Simulation summary

r2SCAN+rVV10 gives CuRu2OI6 in Pc a density of 6.00 g/cm³, an energy above competing phases of 62 meV/atom, a cohesive energy of 3.17 eV/atom and a states at Fermi level of 0.44 per eV per atom.

r2SCAN+U predicts that ScNiCaO<sub>4</sub> in P2<sub>1</sub>2<sub>1</sub>2<sub>1</sub> has a density of 4.37 g/cm³ and an energy above competing phases of 59 meV/atom.

r²SCAN predicts that Ti<sub>2</sub>ZnBaN<sub>4</sub> in R3 has a density of 4.40 g/cm³, an energy above competing phases of 69 meV/atom and a cohesive energy of 5.23 eV/atom.

r2SCAN+rVV10 gives Y2Pt2Te5 in C2/m a density of 8.17 g/cm³, an energy above competing phases of 26 meV/atom, a cohesive energy of 4.80 eV/atom and a states at Fermi level of 0.03 per eV per atom.

r²SCAN predicts that SrMn3HfN5 in Cmcm has a density of 6.48 g/cm³, an energy above competing phases of 114 meV/atom, a cohesive energy of 5.07 eV/atom and a states at Fermi level of 0.20 per eV per atom.

r²SCAN gives NiTi<sub>4</sub>Si in P4/mcc a density of 5.05 g/cm³, an energy above competing phases of 32 meV/atom, a cohesive energy of 5.14 eV/atom and a states at Fermi level of 0.80 per eV per atom.

r2SCAN+rVV10 gives Ir<sub>2</sub>AsO<sub>5</sub> in Immm a density of 10.89 g/cm³, an energy above competing phases of 314 meV/atom, a cohesive energy of 4.80 eV/atom and a states at Fermi level of 0.22 per eV per atom.

r2SCAN+rVV10 predicts that VNbAl<sub>2</sub>Te<sub>6</sub> in P1 has a density of 5.47 g/cm³, an energy above competing phases of 58 meV/atom, a cohesive energy of 3.92 eV/atom and a states at Fermi level of 0.21 per eV per atom.

r²SCAN gives VMoC in P21212 a density of 7.58 g/cm³, an energy above competing phases of 48 meV/atom, a cohesive energy of 6.35 eV/atom and a states at Fermi level of 0.56 per eV per atom.

r²SCAN gives IrYLaO<sub>5</sub> in Cm a density of 7.63 g/cm³, an energy above competing phases of 128 meV/atom and a cohesive energy of 6.29 eV/atom.

r2SCAN+rVV10 predicts that Au<sub>5</sub>CuSe<sub>3</sub> in P2<sub>1</sub>/m has a density of 10.27 g/cm³, an energy above competing phases of 103 meV/atom, a cohesive energy of 3.46 eV/atom and a states at Fermi level of 0.01 per eV per atom.

r2SCAN+rVV10 predicts that W<sub>2</sub>InYN<sub>6</sub> in Pbca has a density of 7.67 g/cm³, an energy above competing phases of 52 meV/atom and a cohesive energy of 6.02 eV/atom.

r²SCAN gives V4ZnSi3 in I4/mcm a density of 5.60 g/cm³, an energy above competing phases of 60 meV/atom, a cohesive energy of 4.73 eV/atom and a states at Fermi level of 0.40 per eV per atom.

r²SCAN predicts that ZnCdMgO<sub>3</sub> in Cmc2<sub>1</sub> has a density of 5.59 g/cm³, an energy above competing phases of 56 meV/atom and a cohesive energy of 4.03 eV/atom.

r2SCAN+rVV10 predicts that Li<sub>2</sub>C<sub>2</sub>O<sub>4</sub>·8H<sub>2</sub>O in P-1 has a density of 1.76 g/cm³.

r²SCAN gives Mo25Ge2Si8 in I41/amd (no spin) a density of 9.01 g/cm³, a cohesive energy of 5.54 eV/atom and a states at Fermi level of 0.455 per eV per atom.